the (112) vanadium disilicide surface (Ccce) was studied in r²SCAN, where its work function equals 4.68 eV. In experiments on VSi2 (P6222), the work function is 3.2 eV (298 K).
The (010) surface of Sr2CaTi3Pd6Sb6 (Fdd2) was studied in r²SCAN, where its surface energy equals 0.96 J/m².
Within GGA-PBEsol, Zn₃HfTi₂N₆ (P3m1) is found to have a density of 7.02 g/cm³ and an energy above competing phases of 56 meV/atom.
Lu₂HfGe₂B₂O₁₂ (R-3) (temperature: 300) was studied in Boltzmann equation in PET-MAD, on a structure that the potential relaxed and DFT didn't, where its share of the lattice thermal conductivity that is tunnelling between modes at 300 K by the Boltzmann equation in a learned potential equals 5.12 %, its share of the heat-carrying phonons' scattering that is by four-phonon collisions at 300 K by the Boltzmann equation in a learned potential equals 4.9 %, its free path beyond which half of the heat is carried at 300 K by the Boltzmann equation in a learned potential equals 38.2 nm, its lattice thermal conductivity along a at 300 K by the Boltzmann equation in a learned potential equals 8.38 W/(m K), its lattice thermal conductivity along b at 300 K by the Boltzmann equation in a learned potential equals 8.38 W/(m K) and its lattice thermal conductivity along c at 300 K by the Boltzmann equation in a learned potential equals 4.67 W/(m K).